Relaxed structures from a DFT study of interstitial O near the interface of amorphous HfO2 on monolayer WSe2

They can include metastable forms and reference structures, such as a clean host or a free molecule. Learned potentials proposed many of the starting structures, and made any amorphous part.

A periodic cell (H8Hf50O105Se32W16), relaxed in r2SCAN+rVV10:
211
Lattice="13.1978 0 0 0 11.4296 0 0 0 20.1295" pbc="T T T"
Se 8.658 0.682 1.542
Se 6.975 3.533 1.523
Se 10.322 3.53 1.548
Se 5.281 6.399 1.548
Se 8.646 6.42 1.522
Se 2.007 0.673 1.616
Se 5.311 0.702 1.587
Se 11.949 0.685 1.589
Se 0.381 3.534 1.584
Se 3.64 3.507 1.598
Se 2.012 6.407 1.595
Se 11.955 6.393 1.571
Se 0.381 9.258 1.59
Se 3.639 9.297 1.601
Se 7.004 9.284 1.55
Se 10.311 9.27 1.564
W 5.333 2.614 3.233
W 8.648 2.595 3.192
W 3.652 5.432 3.231
W 10.29 5.443 3.203
W 6.984 5.452 3.168
W 5.324 8.332 3.194
W 8.645 8.32 3.206
W 11.933 8.294 3.244
W 7.002 11.183 3.217
W 10.29 11.169 3.24
W 2.008 2.574 3.276
W 11.931 2.587 3.254
W 0.368 5.439 3.253
W 2.026 8.311 3.265
W 0.373 11.151 3.282
W 3.672 11.172 3.276
Se 7.02 3.571 4.842
Se 5.333 6.409 4.818
Se 8.624 6.398 4.84
Se 5.366 0.721 4.909
Se 8.638 0.709 4.89
Se 11.916 0.688 4.933
Se 0.36 3.549 4.934
Se 3.667 3.541 4.91
Se 10.263 3.555 4.887
Se 2.013 6.395 4.906
Se 11.908 6.389 4.913
Se 0.371 9.238 4.938
Se 3.702 9.251 4.92
Se 6.985 9.265 4.868
Se 10.275 9.256 4.904
Se 2.023 0.673 4.955
H 5.777 6.668 7.046
H 2.797 5.63 7.201
O 5.468 3.388 7.258
H 8.478 7.012 7.325
H 0.342 0.346 7.542
O 3.52 6.043 7.694
O 0.094 10.851 7.714
O 0.949 2.09 7.763
O 11.014 2.475 7.837
O 6.109 6.307 7.883
O 5.923 10.852 7.907
O 8.392 7.702 7.998
Hf 5.948 1.666 8.058
O 2.776 9.327 8.125
O 4.005 0.984 8.323
O 7.963 1.282 8.506
O 13.111 5.062 8.452
O 1.023 7.65 8.542
Hf 12.717 3.191 8.61
Hf 5.015 4.673 8.721
O 11.928 8.627 8.913
O 10.674 6.377 9.027
Hf 2.383 1.889 9.098
O 3.186 3.775 9.145
Hf 2.973 7.478 9.104
Hf 0.635 9.635 9.105
Hf 3.983 10.442 9.217
Hf 10.002 8.246 9.315
O 4.963 8.495 9.347
Hf 9.999 2.025 9.395
O 5.968 11.2 9.354
Hf 6.81 7.488 9.465
O 8.792 3.719 9.602
Hf 12.724 6.685 9.559
O 5.829 2.897 9.694
O 9.969 11.186 9.741
O 2.075 11.365 9.748
O 8.115 9.193 9.848
Hf 7.963 11.243 9.947
O 0.844 2.949 10.234
O 6.495 5.489 10.167
O 4.057 5.987 10.221
O 11.783 1.333 10.342
O 11.314 3.638 10.316
Hf 9.919 5.178 10.6
O 1.63 6.24 10.597
O 2.264 9.021 10.585
O 8.794 7.017 10.734
O 13.095 10.563 10.939
Hf 7.31 3.293 11.007
Hf 2.38 4.377 10.995
O 8.47 1.439 11.137
O 3.152 2.05 11.129
O 13.118 8.019 11.19
O 10.49 8.96 11.228
O 11.569 6.06 11.401
O 4.201 10.739 11.357
Hf 11.225 11.074 11.41
O 6.381 7.836 11.57
O 7.087 10.49 11.699
Hf 12.667 2.643 11.834
Hf 1.766 11.001 11.818
Hf 5.234 6.044 11.886
O 8.869 4.32 12.118
Hf 1.716 7.746 12.123
Hf 8.44 8.716 12.078
O 6.307 1.868 12.258
Hf 4.394 1.273 12.427
O 0.895 4.246 12.391
O 3.772 4.651 12.394
O 3.813 7.786 12.441
O 6.35 4.42 12.494
O 0.793 1.241 12.65
Hf 5.258 9.359 12.581
Hf 11.692 7.649 12.66
O 11.299 1.216 12.798
O 9.377 10.654 12.89
Hf 7.649 0.5 13.146
O 1.383 9.507 13.149
O 2.969 0.156 13.389
O 11.791 3.709 13.352
O 9.739 8.036 13.513
O 0.442 7.113 13.61
O 11.903 9.547 13.638
O 5.606 11.282 13.612
O 7.135 8.916 13.702
O 8.551 2.238 13.814
Hf 7.849 4.214 13.924
O 3.705 2.465 13.99
Hf 0.052 5.051 14.141
O 7.979 6.216 14.083
O 5.221 6.286 14.05
O 11.449 6.192 14.161
Hf 10.535 2.399 14.263
Hf 4.264 4.352 14.441
Hf 1.884 1.525 14.471
O 2.653 5.59 14.588
O 4.778 8.987 14.608
O 0.697 3.126 14.841
Hf 10.224 10.037 14.794
Hf 0.336 9.407 15.039
O 6.23 3.868 15.064
O 9.605 4.257 15.14
Hf 6.629 7.515 15.077
O 7.705 11.311 15.118
Hf 9.751 6.486 15.156
O 10.194 0.657 15.322
Hf 3.478 7.284 15.254
O 1.219 11.236 15.444
Hf 5.618 10.713 15.553
O 2.044 8.592 15.778
O 10.167 8.345 15.939
O 11.932 10.32 16.009
O 11.508 2.591 16.104
O 13.156 5.185 16.165
O 7.946 6.83 16.431
O 5.178 7.086 16.396
O 2.291 2.074 16.484
O 4.216 3.981 16.535
O 6.067 1.125 16.621
O 6.661 9.322 16.585
O 12.874 8.017 16.839
O 4.008 11.057 16.804
Hf 8.313 0.77 16.926
O 8.13 2.853 16.868
Hf 0.244 3.213 16.903
Hf 11.4 0.57 17.148
Hf 6.194 3.384 17.062
O 10.204 5.832 17.096
O 2.937 6.582 17.078
O 9.617 10.591 17.17
Hf 10.093 3.72 17.264
Hf 1.947 0.14 17.412
O 0.088 1.182 17.603
Hf 1.671 8.005 17.835
Hf 10.809 8.894 17.799
Hf 12.369 6.116 17.913
O 9.967 1.681 17.999
O 6.446 5.128 18.036
Hf 3.213 3.109 18.095
O 11.899 4.091 18.172
Hf 4.731 6.472 18.225
Hf 8.164 6.422 18.317
O 1.385 9.949 18.325
Hf 5.087 0.493 18.41
O 1.418 3.762 18.379
O 7.312 0.044 18.524
Hf 7.085 9.42 18.539
O 8.868 8.357 18.593
O 5.234 2.569 18.653
O 11.749 10.534 18.702
O 3.12 1.118 18.789
O 9 4.564 18.925
O 0.801 6.61 18.887
O 11.27 7.4 18.948
O 6.456 7.488 18.897
O 3.602 8.083 18.921
H 12.693 10.412 18.92
O 3.623 4.97 19.141
H 4.105 8.913 19.147
H 2.701 5.286 19.237
O 5.264 10.083 19.152
H 8.469 3.976 19.48

A periodic cell (H8Hf50O105Se32W16, charge +1, net moment 1 μB), relaxed in r2SCAN+rVV10:
211
Lattice="13.1978 0 0 0 11.4296 0 0 0 20.1295" pbc="T T T"
Se 8.622 0.658 1.522
Se 6.923 3.497 1.538
Se 5.228 6.339 1.529
Se 8.598 6.377 1.532
Se 1.949 0.643 1.618
Se 11.893 0.648 1.609
Se 5.242 0.678 1.583
Se 0.327 3.496 1.584
Se 3.589 3.477 1.598
Se 10.271 3.5 1.555
Se 1.956 6.371 1.597
Se 11.899 6.363 1.583
Se 0.32 9.22 1.597
Se 6.947 9.244 1.613
Se 10.264 9.237 1.555
Se 3.564 9.273 1.574
W 8.605 2.549 3.198
W 5.27 2.577 3.246
W 3.605 5.397 3.236
W 6.925 5.424 3.179
W 10.234 5.404 3.22
W 5.191 8.251 3.178
W 8.656 8.259 3.225
W 6.957 11.228 3.21
W 1.958 2.546 3.282
W 11.877 2.561 3.267
W 0.317 5.398 3.259
W 1.976 8.284 3.267
W 11.865 8.271 3.258
W 0.327 11.109 3.293
W 3.613 11.128 3.28
W 10.216 11.122 3.251
Se 6.885 9.24 4.724
Se 6.968 3.533 4.846
Se 5.271 6.361 4.839
Se 5.303 0.683 4.923
Se 8.588 0.68 4.916
Se 11.863 0.651 4.939
Se 0.311 3.512 4.948
Se 3.615 3.511 4.927
Se 10.21 3.517 4.905
Se 1.96 6.36 4.912
Se 8.569 6.351 4.867
Se 11.861 6.355 4.924
Se 3.635 9.213 4.939
Se 10.227 9.228 4.944
Se 1.97 0.642 4.964
Se 0.319 9.2 4.951
O 6.731 9.275 6.377
H 5.738 6.888 7.1
O 5.476 3.441 7.248
H 2.704 5.601 7.4
H 8.554 6.869 7.411
H 0.39 0.369 7.551
O 3.495 6.08 7.686
O 0.157 10.861 7.678
O 0.967 2.096 7.753
O 11.017 2.512 7.817
O 6.072 6.396 7.863
O 8.473 7.588 8.048
Hf 5.983 1.741 8.128
O 4.039 0.975 8.24
O 2.854 9.39 8.166
O 7.995 1.367 8.45
O 13.159 5.057 8.461
O 1.072 7.688 8.54
Hf 12.725 3.187 8.626
Hf 5.01 4.74 8.695
O 11.971 8.644 8.905
O 10.741 6.379 9.046
O 6.036 11.186 8.999
Hf 2.423 1.903 9.071
O 3.196 3.808 9.11
Hf 3.019 7.543 9.129
Hf 0.673 9.665 9.107
Hf 10.051 8.243 9.322
Hf 4.09 10.495 9.274
Hf 9.969 2.025 9.357
O 5.01 8.54 9.367
Hf 6.853 7.501 9.462
O 8.816 3.756 9.602
Hf 12.784 6.694 9.567
O 5.827 2.937 9.706
O 9.913 11.227 9.715
O 8.149 9.193 9.817
O 2.119 11.407 9.776
Hf 7.847 11.224 9.867
O 6.516 5.514 10.13
O 0.879 2.938 10.23
O 4.079 6.015 10.218
O 11.792 1.351 10.279
O 11.349 3.656 10.322
Hf 9.966 5.191 10.617
O 1.653 6.254 10.604
O 2.277 9.048 10.607
O 8.848 7.03 10.764
O 13.092 10.589 10.922
Hf 7.344 3.325 11.007
Hf 2.402 4.377 10.991
O 8.408 1.45 11.086
O 3.209 2.11 11.102
O 13.146 8.039 11.196
O 10.523 8.987 11.222
Hf 11.199 11.112 11.348
O 11.621 6.068 11.416
O 4.273 10.775 11.35
O 6.42 7.843 11.569
O 7.094 10.493 11.669
Hf 12.676 2.661 11.815
Hf 1.745 11.014 11.822
Hf 5.258 6.067 11.878
O 8.908 4.312 12.126
Hf 1.738 7.755 12.133
Hf 8.474 8.742 12.066
O 6.313 1.923 12.29
Hf 4.409 1.305 12.425
O 0.917 4.252 12.386
O 3.799 4.667 12.39
O 3.843 7.804 12.427
O 6.394 4.468 12.48
Hf 5.291 9.37 12.571
O 11.287 1.247 12.745
O 0.793 1.256 12.656
Hf 11.719 7.666 12.662
O 9.394 10.672 12.874
Hf 7.662 0.523 13.11
O 1.396 9.517 13.16
O 2.977 0.177 13.366
O 11.822 3.716 13.357
O 9.761 8.06 13.514
O 0.46 7.128 13.62
O 5.627 11.298 13.595
O 7.159 8.936 13.694
O 11.927 9.546 13.664
O 8.577 2.243 13.808
Hf 7.868 4.219 13.923
O 3.707 2.484 13.993
O 5.237 6.301 14.047
Hf 0.074 5.062 14.14
O 8.003 6.223 14.081
O 11.468 6.204 14.163
Hf 10.557 2.405 14.25
Hf 4.27 4.372 14.436
Hf 1.894 1.535 14.468
O 2.666 5.617 14.582
O 4.8 9.003 14.599
Hf 10.244 10.036 14.779
O 0.725 3.145 14.853
Hf 0.353 9.41 15.048
O 6.238 3.875 15.052
O 9.627 4.264 15.143
Hf 6.646 7.526 15.056
O 7.722 11.334 15.1
Hf 9.771 6.496 15.152
O 10.235 0.657 15.307
Hf 3.498 7.306 15.255
O 1.231 11.245 15.447
Hf 5.643 10.732 15.529
O 2.067 8.609 15.795
O 10.178 8.351 15.942
O 11.944 10.306 16.039
O 11.528 2.598 16.106
O 13.169 5.195 16.171
O 7.955 6.85 16.422
O 5.199 7.109 16.392
O 2.312 2.074 16.49
O 4.229 4.001 16.539
O 6.082 1.139 16.61
O 6.68 9.337 16.568
O 12.897 8.015 16.849
O 4.031 11.059 16.801
Hf 8.328 0.777 16.912
O 8.144 2.864 16.866
Hf 0.258 3.225 16.908
Hf 6.205 3.381 17.045
Hf 11.417 0.579 17.142
O 10.204 5.847 17.109
O 2.957 6.588 17.078
O 9.626 10.601 17.173
Hf 10.11 3.725 17.256
Hf 1.958 0.142 17.411
O 0.104 1.187 17.61
Hf 1.692 8.009 17.842
Hf 10.831 8.911 17.79
Hf 12.384 6.131 17.914
O 9.981 1.69 17.995
O 6.468 5.126 18.031
Hf 3.228 3.106 18.089
O 11.911 4.106 18.178
Hf 4.754 6.463 18.206
Hf 8.186 6.423 18.293
O 1.407 9.952 18.345
Hf 5.101 0.488 18.391
O 1.434 3.755 18.396
O 7.323 0.046 18.511
Hf 7.104 9.418 18.503
O 5.249 2.563 18.649
O 8.883 8.362 18.605
O 11.756 10.55 18.72
O 3.136 1.112 18.797
O 9.011 4.564 18.933
O 0.816 6.615 18.901
O 6.472 7.489 18.9
O 3.629 8.072 18.939
H 12.705 10.424 18.913
O 11.293 7.423 18.959
O 3.638 4.97 19.149
H 4.143 8.903 19.142
H 2.712 5.284 19.211
O 5.295 10.088 19.18
H 8.431 3.963 19.418

A periodic cell (H8Hf50O105Se32W16, charge -1, net moment 1 μB), relaxed in r2SCAN+rVV10:
211
Lattice="13.1978 0 0 0 11.4296 0 0 0 20.1295" pbc="T T T"
Se 8.573 0.545 1.547
Se 6.898 3.398 1.525
Se 8.556 6.3 1.538
Se 1.932 0.54 1.609
Se 5.233 0.573 1.601
Se 11.867 0.553 1.599
Se 0.297 3.399 1.571
Se 3.57 3.371 1.586
Se 10.236 3.403 1.551
Se 1.936 6.281 1.576
Se 5.21 6.262 1.553
Se 11.861 6.269 1.555
Se 0.296 9.132 1.586
Se 3.567 9.149 1.603
Se 6.918 9.149 1.573
Se 10.225 9.142 1.58
W 5.26 2.486 3.244
W 8.568 2.455 3.197
W 0.298 5.317 3.232
W 3.565 5.282 3.221
W 6.904 5.308 3.18
W 10.199 5.323 3.206
W 5.247 8.19 3.209
W 8.564 8.186 3.228
W 11.855 8.159 3.246
W 6.917 11.049 3.231
W 1.924 2.448 3.269
W 11.852 2.453 3.255
W 1.929 8.177 3.263
W 0.305 11.024 3.287
W 3.592 11.026 3.274
W 10.201 11.045 3.251
Se 5.239 6.237 4.815
Se 5.271 0.574 4.912
Se 8.554 0.578 4.907
Se 11.841 0.56 4.942
Se 0.282 3.427 4.923
Se 3.591 3.404 4.921
Se 6.942 3.426 4.861
Se 10.184 3.427 4.887
Se 1.929 6.257 4.901
Se 8.538 6.263 4.866
Se 11.835 6.253 4.908
Se 0.288 9.11 4.947
Se 3.61 9.107 4.926
Se 6.902 9.133 4.889
Se 10.203 9.127 4.914
Se 1.949 0.549 4.956
H 5.248 7.387 6.965
O 5.555 3.646 7.312
H 8.376 7.118 7.448
H 2.613 5.503 7.534
H 0.295 0.332 7.605
O 3.323 6.158 7.635
O 5.816 6.987 7.631
O 0.928 2.061 7.719
O 13.191 10.844 7.727
O 10.887 2.565 7.838
O 8.382 7.838 8.089
O 2.683 9.4 8.17
O 4.13 0.948 8.326
Hf 5.822 2.082 8.506
O 13.08 5.002 8.463
O 0.874 7.693 8.529
O 7.756 1.488 8.605
Hf 12.663 3.113 8.621
Hf 5.042 5.137 8.564
O 6.104 10.326 8.916
Hf 2.406 1.952 9.034
O 3.228 3.815 8.956
O 11.811 8.609 8.969
O 10.635 6.264 9.175
Hf 2.785 7.509 9.159
Hf 0.485 9.642 9.171
Hf 6.561 8.143 9.314
Hf 3.97 10.44 9.278
Hf 9.933 2.088 9.441
Hf 9.96 8.127 9.497
Hf 12.695 6.605 9.612
O 4.566 8.456 9.6
O 2.093 0.056 9.792
O 5.811 3.643 9.798
O 8.766 3.788 9.817
O 6.385 6.184 9.844
O 9.744 11.396 9.764
O 8.231 9.245 10.037
Hf 7.625 11.299 9.981
O 11.845 1.376 10.112
O 0.912 2.968 10.176
O 3.943 5.914 10.209
O 11.339 3.644 10.358
O 5.962 1.281 10.505
O 1.593 6.278 10.578
O 2.12 9.103 10.603
Hf 2.563 4.366 10.947
Hf 9.966 5.141 10.877
O 13.024 10.638 10.953
O 3.254 2.263 11.074
Hf 7.268 3.103 11.072
O 9.101 7.023 11.155
O 13.079 8.064 11.197
O 8.45 1.409 11.341
O 10.541 9.106 11.315
O 4.207 10.739 11.344
Hf 11.128 11.206 11.293
O 11.741 6 11.485
O 6.395 8.049 11.541
Hf 5.347 6.171 11.717
Hf 12.753 2.714 11.777
O 7.072 10.54 11.808
Hf 1.74 11.027 11.82
Hf 1.694 7.789 12.14
O 6.755 4.769 12.188
Hf 8.477 8.829 12.169
Hf 4.568 1.365 12.272
O 4.013 4.646 12.34
O 9.212 3.957 12.392
O 1.041 4.268 12.352
O 3.789 7.834 12.417
O 11.244 1.386 12.569
Hf 5.245 9.431 12.586
O 0.786 1.282 12.652
Hf 11.677 7.696 12.675
O 6.434 2.287 12.847
O 9.389 10.695 12.992
O 3.038 0.3 13.238
Hf 7.687 0.579 13.247
O 1.432 9.545 13.173
O 11.939 3.752 13.344
O 0.444 7.184 13.634
O 5.618 11.377 13.599
O 9.762 8.143 13.66
O 7.143 8.954 13.775
O 11.986 9.492 13.771
O 3.744 2.54 13.95
Hf 7.855 4.131 13.893
O 5.274 6.348 13.928
Hf 0.145 5.097 14.091
O 8.038 6.167 14.108
O 8.611 2.155 14.227
Hf 10.597 2.464 14.177
O 11.457 6.217 14.161
Hf 1.956 1.575 14.419
Hf 4.235 4.423 14.386
O 2.635 5.686 14.466
O 4.764 9.061 14.59
O 0.809 3.195 14.839
Hf 10.302 9.99 14.829
Hf 6.662 7.461 14.999
O 10.672 0.596 15.063
O 6.19 4.017 15.051
Hf 0.388 9.363 15.107
O 9.616 4.302 15.202
Hf 9.779 6.492 15.186
Hf 3.513 7.364 15.17
O 7.683 11.323 15.198
O 1.249 11.284 15.406
Hf 5.619 10.743 15.527
O 2.218 8.734 15.789
O 11.524 2.664 16.072
O 13.17 5.196 16.116
O 10.254 8.309 16.07
O 12.012 10.178 16.234
O 5.192 7.07 16.315
O 7.951 6.911 16.44
O 2.344 2.086 16.474
O 6.038 1.205 16.62
O 4.179 4.087 16.561
O 6.569 9.349 16.632
O 13.163 7.87 16.655
O 4.023 11.095 16.8
Hf 0.244 3.263 16.866
Hf 11.439 0.617 17.009
Hf 8.238 0.847 16.964
O 8.078 2.938 16.975
Hf 6.139 3.406 17.006
O 2.946 6.585 16.991
O 9.598 10.705 16.965
Hf 10.095 3.762 17.24
O 10.162 5.884 17.179
Hf 1.926 0.15 17.364
O 0.099 1.212 17.565
Hf 12.405 6.215 17.81
Hf 1.727 8.009 17.796
O 9.968 1.696 17.889
Hf 10.634 9.044 17.893
O 6.455 5.135 18.024
Hf 3.186 3.122 18.078
O 11.912 4.175 18.129
Hf 4.711 6.412 18.123
Hf 8.14 6.422 18.288
O 1.404 9.952 18.301
Hf 5.041 0.529 18.391
O 1.394 3.754 18.392
O 7.281 0.047 18.529
Hf 6.953 9.404 18.544
O 5.2 2.596 18.652
O 8.797 8.432 18.677
O 3.093 1.124 18.796
O 11.561 10.713 18.782
O 0.816 6.621 18.866
O 6.402 7.463 18.895
O 11.405 7.584 18.883
O 3.645 8.025 18.912
O 8.987 4.586 18.962
H 12.493 10.563 19.009
H 4.127 8.861 19.144
O 3.579 4.99 19.158
H 2.654 5.31 19.207
O 5.199 10.132 19.229
H 8.366 3.968 19.369

A periodic cell (H8Hf50O105Se32W16, charge -2), relaxed in r2SCAN+rVV10:
211
Lattice="13.1978 0 0 0 11.4296 0 0 0 20.1295" pbc="T T T"
Se 6.918 3.424 1.536
Se 10.26 3.424 1.548
Se 8.578 6.319 1.543
Se 1.953 0.561 1.609
Se 5.257 0.598 1.59
Se 8.598 0.567 1.55
Se 11.891 0.579 1.598
Se 0.324 3.422 1.576
Se 3.592 3.405 1.596
Se 1.962 6.295 1.584
Se 5.237 6.283 1.561
Se 11.887 6.292 1.558
Se 0.322 9.152 1.583
Se 3.593 9.17 1.601
Se 6.935 9.167 1.573
Se 10.246 9.162 1.576
W 5.275 2.497 3.243
W 8.593 2.482 3.196
W 0.313 5.334 3.237
W 3.601 5.324 3.238
W 6.926 5.337 3.192
W 10.23 5.337 3.206
W 5.266 8.2 3.216
W 8.585 8.211 3.226
W 11.877 8.188 3.243
W 6.936 11.074 3.228
W 10.233 11.06 3.249
W 1.955 2.466 3.27
W 11.874 2.483 3.254
W 1.963 8.195 3.256
W 0.319 11.042 3.282
W 3.619 11.058 3.267
Se 5.295 0.595 4.915
Se 8.579 0.598 4.898
Se 11.866 0.583 4.938
Se 0.308 3.447 4.925
Se 3.61 3.427 4.918
Se 6.965 3.442 4.855
Se 10.208 3.448 4.887
Se 1.952 6.284 4.903
Se 5.277 6.272 4.857
Se 8.57 6.288 4.864
Se 11.858 6.28 4.906
Se 0.316 9.129 4.94
Se 3.631 9.136 4.914
Se 10.225 9.148 4.913
Se 6.923 9.156 4.885
Se 1.971 0.564 4.95
H 4.906 7.658 7.12
O 5.522 3.673 7.312
H 8.328 6.978 7.508
H 0.294 0.224 7.674
H 2.35 5.464 7.689
O 3.126 6.045 7.719
O 0.917 2.017 7.75
O 10.894 2.567 7.843
O 0.025 10.731 7.817
O 5.312 7.222 7.879
O 8.303 7.705 8.141
O 3.229 9.242 8.071
O 4.141 0.974 8.332
O 13.143 4.994 8.43
Hf 5.823 2.096 8.472
O 7.765 1.518 8.642
Hf 12.676 3.113 8.611
Hf 4.91 5.109 8.562
O 0.974 7.742 8.617
O 6.123 10.303 8.895
O 3.226 3.788 9.027
O 11.775 8.498 8.954
Hf 2.392 1.914 9.063
O 10.649 6.175 9.209
Hf 2.927 7.585 9.158
Hf 0.316 9.57 9.348
Hf 4.053 10.487 9.32
Hf 9.944 2.067 9.434
Hf 6.517 8.133 9.424
Hf 9.922 8.016 9.511
Hf 12.742 6.558 9.615
O 2.107 0.014 9.764
O 5.778 3.622 9.794
O 6.347 6.151 9.786
O 9.728 11.37 9.751
O 8.795 3.757 9.893
O 8.225 9.19 10.045
Hf 7.633 11.272 9.97
O 11.81 1.341 10.127
O 0.9 2.959 10.181
O 4.642 8.599 10.155
O 3.926 5.939 10.261
O 11.382 3.629 10.355
O 5.953 1.245 10.484
O 2.107 9.107 10.555
O 1.556 6.234 10.653
Hf 10.019 5.081 10.948
Hf 7.242 3.018 11.034
Hf 2.549 4.358 10.983
O 12.992 10.672 11.042
O 3.198 2.191 11.107
O 9.154 6.968 11.2
O 13.048 8.105 11.155
O 10.53 9.085 11.297
Hf 11.073 11.204 11.335
O 8.445 1.356 11.355
O 4.136 10.819 11.409
O 11.812 5.98 11.488
Hf 5.401 6.077 11.714
O 6.501 7.912 11.653
Hf 12.761 2.689 11.794
O 7.042 10.488 11.772
Hf 1.783 11.06 11.839
O 6.858 4.728 12.121
Hf 1.673 7.792 12.117
Hf 8.48 8.797 12.19
Hf 4.542 1.367 12.322
O 4.081 4.552 12.324
O 1.058 4.203 12.384
O 9.346 3.893 12.499
Hf 5.213 9.382 12.488
O 11.233 1.39 12.583
O 3.696 7.814 12.561
O 0.794 1.278 12.674
Hf 11.661 7.691 12.668
O 6.432 2.277 12.832
O 9.384 10.687 12.973
O 1.403 9.567 13.141
Hf 7.667 0.544 13.248
O 3.03 0.294 13.321
O 11.956 3.742 13.351
O 0.425 7.181 13.597
O 5.62 11.354 13.566
O 9.767 8.136 13.668
O 7.181 8.985 13.802
O 11.968 9.483 13.762
Hf 7.855 4.103 13.879
O 5.3 6.295 13.876
O 3.736 2.533 13.983
Hf 0.148 5.095 14.09
O 8.042 6.146 14.085
O 11.439 6.206 14.148
Hf 10.563 2.49 14.164
O 8.572 2.125 14.251
Hf 4.223 4.416 14.404
O 2.621 5.664 14.414
Hf 1.94 1.58 14.457
O 4.788 9.046 14.526
Hf 10.289 9.991 14.842
O 0.8 3.204 14.865
O 10.645 0.602 15.049
O 6.187 3.996 15.034
Hf 6.663 7.454 14.957
Hf 3.504 7.383 15.062
Hf 0.375 9.379 15.091
O 9.589 4.295 15.224
Hf 9.768 6.485 15.191
O 7.667 11.3 15.193
O 1.22 11.292 15.42
Hf 5.601 10.719 15.501
O 2.219 8.738 15.721
O 11.503 2.67 16.066
O 13.152 5.203 16.104
O 10.247 8.306 16.076
O 5.168 7.06 16.235
O 11.994 10.187 16.217
O 7.935 6.922 16.415
O 2.345 2.087 16.485
O 6.025 1.2 16.594
O 4.169 4.095 16.56
O 13.166 7.87 16.601
O 6.53 9.346 16.635
O 4.007 11.094 16.777
Hf 8.218 0.845 16.948
Hf 0.219 3.273 16.881
O 2.932 6.582 16.911
O 9.581 10.706 16.941
Hf 11.424 0.624 16.992
O 8.062 2.932 16.982
Hf 6.128 3.392 16.993
O 10.135 5.888 17.181
Hf 10.075 3.758 17.25
Hf 1.912 0.152 17.375
O 0.082 1.219 17.562
Hf 1.73 7.994 17.737
Hf 12.393 6.235 17.788
O 9.952 1.692 17.879
Hf 10.585 9.054 17.907
O 6.439 5.137 17.977
Hf 3.175 3.125 18.09
O 11.896 4.192 18.12
Hf 4.684 6.403 18.051
Hf 8.108 6.418 18.27
O 1.403 9.932 18.258
Hf 5.03 0.524 18.373
O 1.38 3.749 18.398
O 7.262 0.042 18.509
O 5.191 2.592 18.634
Hf 6.913 9.398 18.552
O 8.767 8.424 18.672
O 3.086 1.122 18.793
O 0.818 6.615 18.813
O 3.631 8.013 18.85
O 11.513 10.731 18.768
O 6.367 7.453 18.851
O 11.418 7.613 18.859
O 8.962 4.592 18.955
O 3.572 5.005 19.128
H 4.099 8.844 19.119
H 12.429 10.585 19.052
H 2.654 5.331 19.224
O 5.166 10.132 19.206
H 8.365 3.983 19.41
